crystal, symmetry, system, observed, functional, remark, static dielectric constant
KHg2InSe4, I222, -, -, DFT-r2SCAN, -, 9.3
BiKO2, C2/c, "(010) biaxial strain, ε = +3%", -, DFT-r2SCAN, -, 16.5
BaPb2Br5Cl, Cm, -, -, DFT-PBEsol, -, 14.6
ScBr3, Pm-3m, -, -, DFT (LDA), -, 28.0
SrNa2GeI6, R3, -, -, DFT-r2SCAN, -, 13.5
zinc-blende ZnTe, -, +4.5% shear deformation between [110] and [001], unstrained ZnTe (F-43m): static permittivity 10.1 (300 K), DFT-r2SCAN, -, 10.6
Ga3AlPAs3, Pmm2, "+3% biaxial strain in the (001) plane, other dimensions held", -, DFT-r2SCAN, doubtful, 13.3
ZrAl4SiO10, Amm2, -, -, DFT-PBEsol, -, 16.2
w-BAs, -, 8 GPa, -, DFT-PBEsol, -, 9.7
SrLi2I4, C2/m, -, -, DFT-PBEsol, -, 6.3
Sc4GaN5, I-4, -, -, DFT-PBEsol, -, 12.6
InPO4, Cmcm, lattice fixed to that of BiPO4, -, DFT-PBEsol, doubtful, 44.7